Calculated properties

the gas-phase reaction Mo(NMe2)6 + NH3 → Mo(NH2)(NMe2)5 + HNMe2; transition-state theory on PBE0-D3(BJ) (remark: not checked against measurements; the barrier from the reactants' complex may be much higher); base-10 logarithm of the per-molecule reaction rate in s⁻¹ at 200 °C and p(co-reactant) = 100 Pa -27.3; base-10 logarithm of the per-molecule reaction rate in s⁻¹ at 300 °C and p(co-reactant) = 100 Pa -22.2; base-10 logarithm of the per-molecule reaction rate in s⁻¹ at 400 °C and p(co-reactant) = 100 Pa -18.6